Compound & Space group & Case & Theory & Remark & ¹¹B Fermi contact term A$_{iso}$ [MHz] & Axial part b of the boron-11 hyperfine tensor (where A∥ = a + 2b) [MHz] \\
\hline
h-BN & P63/mmc & Mg on B's site next to O on N's site, at the measured lattice, charge +1, spin 1/2, about Cs symmetry, nucleus: B with 3 N at 1.44 to 1.45 Å, 3.76 Å from the atom with the most spin, mean of 2 alike & HSE06 & in a test radical the isotropic part was over 25% off the all-electron value & 3.54 & 0.81 \\